crystal & space group & theory & result \\
\hline
rhombohedral TaBGe2 & R3m & PBE & density of states within about 0.2 eV of the Fermi level 0.297 states/eV per atom; mean Fermi velocity 7.441 10⁵ m/s \\
trigonal MoTa2 & P-3m1 & PBEsol & density of states within about 0.2 eV of the Fermi level 0.910 states/eV per atom; shear modulus (Hill average) 66.43 GPa; Young's modulus (Hill average) 181.8 GPa; elastic constant C11 314.0 GPa; elastic constant C12 194.5 GPa; elastic constant C13 192.0 GPa \\